Computed values

Task: estimate the r2SCAN+rVV10//rev-vdW-DF2 result for the reaction CH3CH2I* → CH2CH2I* + H* on Ir(111) precovered with 1.9 (Cp) per nm² (1.61 nm² cell) (remark: the same calculation in rev-vdW-DF2 missed its lab check on clean surfaces' barriers; the layer has a lower arrangement that the search missed; the clean surface's cell may differ in width; further bonds break past the saddle).
Answer: energy of the transition state less that on the clean surface, both relative to the gas 0.33 eV

Q: What does rev-vdW-DF2 give for the reaction MoO2(acac)2* → MoO2(CH3C(O)CHC(CH2)O)(acac)* + H* on Mo(321) precovered with 7.8 O per nm² (1.67 nm² cell, acac: acetylacetonate) (remark: this method missed its lab check on clean surfaces' barriers; the clean surface was searched harder than the layer; it binds differently on the clean surface)?
A: The energy of the transition state less that on the clean surface, both relative to the gas is 3.40 eV.